First-principles data

According to DFT (LDA), AlN [Fm-3m, No. 225] has a highest zone-centre vibration of the computed cell of 731.1 cm⁻¹.
At the DFT (r2SCAN) level, chalcopyrite CdSiAs2 [I-42d] shows a highest zone-centre vibration of the computed cell of 385.2 cm⁻¹.
According to SevenNet-l3i5+D3(BJ) (machine-learned potential), BaSr4Ta2Nb2O15 [P3m1] has a highest zone-centre vibration of the computed cell of 861.9 cm⁻¹.
At the MACE-MPA-0 (machine-learned potential) level, BaSr2Zr2SnO9 [Cmmm, No. 65] shows a highest zone-centre vibration of the computed cell of 765.9 cm⁻¹.
According to rigid-ion Morse (force field), BaSrZrSnO6 [I4/mmm, No. 139] has a highest zone-centre vibration of the computed cell of 954.6 cm⁻¹.
According to DFT-PBEsol, MgO [Fm-3m, No. 225] has a highest zone-centre vibration of the computed cell of 534.7 cm⁻¹.
According to SevenNet-l3i5 (machine-learned potential), Sr3CaSc2Ru2O12 [R3, No. 146] has a highest zone-centre vibration of the computed cell of 750.1 cm⁻¹ and an energy of mixing from Sr2ScRuO6 and Ca2ScRuO6 in the R-3 structure of 5.009 meV/atom.
At the MACE-MPA-0 (machine-learned potential) level, Na8Ti3SnO12 [C2, No. 5] shows a highest zone-centre vibration of the computed cell of 620.3 cm⁻¹.
At the TPSS level, KIn2Ga [F-43m, No. 216] shows a highest zone-centre vibration of the computed cell of 168.8 cm⁻¹.
At the rev-vdW-DF2 level, Ni3PtO8 [P-3m1, No. 164] shows a highest zone-centre vibration of the computed cell of 611.0 cm⁻¹, an energy of mixing from NiO2 and PtO2 in the P-3m1 structure of 18.05 meV/atom and a hole mass (harmonic mean over directions) of 2.920 m_e.
According to SevenNet-l3i5+D3(BJ) (machine-learned potential), YSc2Al2N5 [Immm, No. 71] has a highest zone-centre vibration of the computed cell of 733.3 cm⁻¹.
At the PET-OMAD-S+D3(BJ) (machine-learned potential) level, Li2ZnCdP2 [P-4m2, No. 115] shows a highest zone-centre vibration of the computed cell of 418.0 cm⁻¹ and an energy of mixing from LiZnP and LiCdP in the F-43m structure of 9.393 meV/atom.